Calculated properties

parallel two-layer stack with PtSe2 (AbC) below and MgCl2 (BcA) above, stacking listed bottom to top, anions in uppercase, layers strained to a common in-plane lattice constant; r2SCAN+rVV10 (remark: not checked against measurements); valence band edge position E_V relative to E_vac above the slab (at 0.12 of the path from Γ to M): -5.762 eV; fraction of the VBM state localized on layer 1 from the bottom: 100 %; fraction of the VBM state localized on layer 2 from the bottom: 0.00 %; E_CBM − E_vac(top) at 0.44 of the way from Γ to M: -4.209 eV; proportion of the conduction-band-edge state localised in layer 1 from the bottom: 99 %; proportion of the conduction-band-edge state localised in layer 2 from the bottom: 1 %
monolayer SnSSe on monolayer GaSe, Se-Sn-S from the bottom, in AbbA BaC stacking, stacking listed bottom to top, anions in uppercase, layers strained to a common in-plane lattice constant; rev-vdW-DF2 (remark: not checked against measurements); valence band maximum with respect to the top-surface vacuum level: -6.304 eV; E_CBM − E_vac (top side): -5.708 eV
a 6-layer stack of WSe2 in AbA BcB CaC AbA CaC BcB stacking, sites lettered from the bottom, anions in capitals; r2SCAN+rVV10 (remark: not checked against measurements); vacuum-aligned VBM at Γ (upper-side vacuum): -4.993 eV; fraction of the VBM state localized on layer 1 from the bottom: 1 %; fraction of the VBM state localized on layer 2 from the bottom: 7 %; fraction of the VBM state localized on layer 3 from the bottom: 26 %; fraction of the VBM state localized on layer 4 from the bottom: 41 %; fraction of the VBM state localized on layer 5 from the bottom: 22 %
bilayer MoSSe with the Se–Se interface (S–Mo–Se/Se–Mo–S) and AbA BcB stacking, biaxially strained by +2%, stacking written from the bottom layer up, anion sites capitalized; r2SCAN+rVV10 (remark: not checked against measurements); vacuum-aligned VBM at Γ (upper-side vacuum): -5.933 eV; fraction of the VBM state localized on layer 1 from the bottom: 44 %; fraction of the VBM state localized on layer 2 from the bottom: 56 %; conduction band edge at K with respect to the vacuum level above the slab: -4.914 eV; proportion of the conduction-band-edge state localised in layer 1 from the bottom: 100 %; proportion of the conduction-band-edge state localised in layer 2 from the bottom: 0.00 %
a parallel bilayer of GaSe-type AlSe on GaSe in AbbA BccB stacking, sites lettered from the bottom, anions in capitals, strained to a common lattice; rev-vdW-DF2 (remark: not checked against measurements); valence band maximum with respect to the top-surface vacuum level: -5.712 eV; E_CBM − E_vac (top side): -4.104 eV
bilayer of WSiGeN4 (N-Ge-N-W-N-Si-N from the bottom) on WSi2N4 in AbBcBbA BaAcAaB stacking, stacking listed bottom to top, anions in uppercase, layers strained to a common in-plane lattice constant; HSE06 on r2SCAN+rVV10 geometries (remark: not checked against measurements); vacuum-aligned VBM at Γ (upper-side vacuum): -4.824 eV; fraction of the VBM state localized on layer 1 from the bottom: 98 %; fraction of the VBM state localized on layer 2 from the bottom: 2 %; conduction band edge at K with respect to the vacuum level above the slab: -2.976 eV; proportion of the conduction-band-edge state localised in layer 1 from the bottom: 0.00 %; proportion of the conduction-band-edge state localised in layer 2 from the bottom: 100 %
bilayer of GaSe-type Ga2SeTe (Te-Ga-Ga-Se from the bottom) on SnSe2 in AbC BaaB stacking, stacking listed bottom to top, anions in uppercase, layers strained to a common in-plane lattice constant; DFT (LDA) (remark: not checked against measurements; rough, as the gap is nearly or fully closed); valence band maximum with respect to the top-surface vacuum level: -5.318 eV; E_CBM − E_vac (top side): -5.468 eV
a parallel bilayer of GaSe in AbbA BccB stacking, under a vertical pressure of 4 GPa, sites lettered from the bottom, anions in capitals; HSE06 on r2SCAN+rVV10 geometries (remark: not checked against measurements); VB maximum position w.r.t. the vacuum above the slab (at 0.14 of the Γ→K segment): -5.712 eV; fraction of the VBM state localized on layer 1 from the bottom: 49 %; fraction of the VBM state localized on layer 2 from the bottom: 51 %; E_CBM at M w.r.t. the vacuum above the top surface: -3.531 eV; proportion of the conduction-band-edge state localised in layer 1 from the bottom: 55 %; proportion of the conduction-band-edge state localised in layer 2 from the bottom: 45 %